First-principles data

Compound; Case; Theory; Remark; Quadrupole coupling C_Q of ¹⁷O [MHz]
amorphous In-Ga-Zn oxide (In:Ga:Zn = 1:1:2); "O atom (bonded to 1 In, 1 Ga and 1 Zn; 3.59 Å from the defect) at interstitial H (charge +1; as a hydroxyl; nearest metals Ga at 2.4 Å, Ga at 2.6 Å, In at 2.8 Å, Zn at 3.1 Å and In at 3.3 Å)"; HSE06 on r2SCAN geometries; "such values missed their lab check; a learned potential made the glass"; 5.69
amorphous In-Ga-Zn oxide (In:Ga:Zn = 1:2:1); O atom (bonded to 1 In, 2 Ga and 1 Zn at 1.87 to 2.61 Å), defect-free, quenched sample 4; LAK on r2SCAN geometries; "such values missed their lab check; a learned potential made the glass"; 3.52